Y3Ir3SiP2 [P-62m]
functional: r2SCAN
calculated Eg: 0.00 eV

Cs4HfSiP4 [C2]
functional: r2SCAN
clamped-ion permittivity ε∞ computed with the r2SCAN functional: 5.34

Cu1 Lu1 Si1 [P63/mmc]
functional: r2SCAN, from the optical spectrum
plasma frequency of the Drude term: 3.30 eV

ThBi2Te [Cmcm]
functional: r2SCAN
solar absorption efficiency of a flat surface: 42 %
plasmonic quality factor −ε1/ε2 at 633 nm: 0.00
R(633 nm): 56 %
visible light transmittance of a film 10 nm thick: 34 %

HfAs2O7 [R-3]
functional: HSE06
calculated Eg: 6.20 eV

ordered MnSe0.75S0.25 [R-3m]
functional: r2SCAN+rVV10, averaged at 300 K
average hole effective mass: 0.39 m_0

sodium ferrite [Fd-3m]
functional: r2SCAN+U
me*: 2.44 m_0

In1 Zr3 [I4/mmm]
functional: r2SCAN
phonon-limited resistivity at 300 K along the most conductive direction (r2SCAN): 32.62 micro-ohm cm
resistivity anisotropy ρ_max/ρ_min (r2SCAN): 3.19
electrical resistivity due to phonon scattering at 77 K, calculated with Ziman's formula and the r2SCAN functional: 7.21 micro-ohm cm
temperature coefficient of resistivity (TCR) due to electron-phonon scattering at 300 K, calculated with r2SCAN: 0.36 % per K
r2SCAN Drude scattering time τ at 300 K: 8.3 fs
intraband plasma energy at the r2SCAN level: 3.73 eV

Ca3Zn6Ga5 [Immm]
functional: r2SCAN
volume per atom: 18.4 Å^3/atom

calcium peroxide [Pnma]
functional: HSE06
volume per atom: 12.7 Å^3/atom

barium squarate [I4/mcm]
functional: r2SCAN+rVV10
heat of formation: -1.29 eV per atom

Lu3AlS6 [R3]
functional: PBEsol, for one domain at 0 K
magnitude of the longitudinal piezoelectric coefficient d33 along c: 2.9 pC/N

Au1 Rb1 S1 [Cmcm]
functional: r2SCAN, of the electrons alone, at long wavelengths
optical birefringence: 0.496

lead(II) bromide [Fm-3m]
functional: r2SCAN
ion-clamped dielectric constant: 5.13

Ba2 Ge3 Pt1 [Imm2]
functional: r2SCAN
magnetic moment per atom: 0.00 μB/atom

Cs2NaSbCl6 double perovskite [Fm-3m]
functional: r2SCAN+rVV10
ρ_calc: 3.40 g/cm3
decomposition energy (negative if stable): -4 meV per atom
E_coh: 3.20 eV per atom